compound & space group & case & method & remark & density of electronic states g(E) within roughly 0.4 eV on either side of the Fermi level [states/eV per atom] \\
\hline
Hf2ZrC2 & R-3m, rhombohedral & - & r2SCAN & - & 0.458 \\
CaCu3S3 & R-3 & Mg substituting for Ca, 1 in 4 & TASK & - & 0.637 \\
HfZr5RuS & P1, triclinic & - & HSE06 & - & 0.478 \\
Ti4AuAg & P4/mmm & neutral Ti-on-Au antisite, 24-atom cell & PBEsol & - & 0.909 \\
Ca2MgCu2 & P-3m1, trigonal & substitutional Cd on the Mg site (CdMg), substituted fraction x = 1/6 & r2SCAN & doubtful & 0.637 \\
MgAgSb & I-4c2, tetragonal & substitutional Te on the Sb site (TeSb), substituted fraction x = 1/8 & HSE06 & - & 0.137 \\
NbIr & P4/mmm & - & r2SCAN & - & 0.789 \\
ScPt2Ag & I4/mmm, tetragonal & substitutional Ta on the Sc site (TaSc), substituted fraction x = 1/8 & r2SCAN+SOC & - & 0.345 \\